{"compound": "Ti at the Σ9 symmetric tilt grain boundary with [1-10] tilt axis and (221) habit plane in fcc Cu", "system": "solute swapped for a Cu atom 3.4 Å from the plane of the boundary, one per 0.77 nm² of boundary area", "method": "DFT (r2SCAN)", "remark": "this method missed its lab check", "energy change on moving the solute from a substitutional site in bulk Cu to the segregation site [eV]": -0.13}